Computed values

| formula | space group | case | method | remark | result |
|---|---|---|---|---|---|
| SnVTa2Se8 | P3m1, No. 156 | under uniaxial strain of -1% in the [11-20] direction | LDA | - | N(E) within ~0.4 eV of EF 0.534 states/eV per atom; spin polarization near EF 23.05 %; largest on-site spin moment 1.093 μB |
| Hf2V2CN3 | Cmmm | - | LDA | doubtful: it includes the strain energy of another functional's geometry | formation energy from the elements -1.7 eV/atom |